Computed values

wurtzite gallium nitride, pair made of aluminum at the gallium position and calcium at the gallium position (Al_Ga–Ca_Ga), charge +1, spin 1, about C1 symmetry, nucleus: Ga with 4 N at 1.92 to 1.96 Å, 1.96 Å from the atom with the most spin, mean of 2 alike | DD-PBE0 on HSE06 geometries | e²qQ/h for ⁶⁹Ga 20.6 MHz | N↑ − N↓ in the atom's Voronoi cell -0.007 electrons